compound; system; theory; remark; result
interstitial Si near the interface of SiO2 on Si(001) (model 3); 2.3 Å into the amorphous SiO2 from interface 1, bonded to 2 O + 2 Si at charge +2, bonded to 3 Si at charge -2; HISS; "one site in one model; a metastable level in HSE06; includes a wider rearrangement of the stack; the defect moves or rebonds away from this site; its depth differs with its charge; the same calculation in HSE06 missed its lab check"; (+2/+1) charge transition level above the Si VBM 0.29 eV
H interstitial near the interfaces of a HfO2/SiO2/Si(110) gate stack; 1.2 Å into the Si from interface 1, the upper (110) face of Si against SiO2, bonded to 1 O at charge +1, bonded to 1 Si at charge -1; HISS; "one site in one model; a metastable level in HSE06; its depth differs with its charge; the same calculation in HSE06 missed its lab check"; "(+1/0) charge transition level above the Si VBM 1.17 eV; (0/-1) charge transition level above the Si VBM 1.31 eV"